Q: What does HISS give for trivalent Si (one dangling bond, neighbors Ge, O and Si) near the interface between SiO2 and (001)-oriented Si0.5Ge0.5 epitaxially strained to Si (0.7 Å into the Si0.5Ge0.5 from interface 2, total charge +1, reaction: among the atoms of Si-H + H on an anion, a step that breaks O-H and forms H-H) (remark: one path at one site in one model; a more direct path may be much lower; the H2 is bound to the site; the same calculation in HSE06 missed its lab check)?
A: The transition state energy (ETS) with respect to the isolated neutral DB, gaseous H2 and a hole at the Si0.5Ge0.5 valence band edge is 0.37 eV.